First-principles data

Crystal  Symmetry  Case  Functional  Calculated E_gap [eV]  measured
Sr2Au3Ge  #166  -0.75% equibiaxial strain in (0001)  HISS  0.00  -
LaMn2Ge2N  #65  -  HSE03  0.00  -
HfNiCuIn  #216  -  HSE06  0.00  -
ilmenite-type ZnTiO3  #148  -  DD-RSH-CAM  6.08  band gap = 3.1 eV